Calculated properties

A (10-10)-oriented surface of Y$_2$ZrZn$_3$ (P-3m1, no. 164) (film thickness 16.8 Å) was studied in r2SCAN, where its mean nearest-neighbor separation equals 2.922 angstrom, its slab thickness between the outermost nuclei equals 15.55 angstrom and its shortest interatomic contact equals 2.824 angstrom. The (100) surface of Sc4AsS3 (I4/mmm) (7.8 Å film) was studied in r2SCAN, where its mean nearest-neighbor separation equals 2.553 angstrom, its slab thickness between the outermost nuclei equals 5.782 angstrom and its shortest interatomic contact equals 2.455 angstrom.